First-principles data

Q: What does DFT (r2SCAN) give for Co substituting for Si at the Σ5 (310)[001] symmetric tilt grain boundary in fluorite CoSi2 (1.12 solute atoms per nm²) (remark: not checked against measurements; a lower structure may exist)?
A: The segregation energy from the same sort of site in bulk CoSi2 (negative if bound) at the most stable site is -1.16 eV.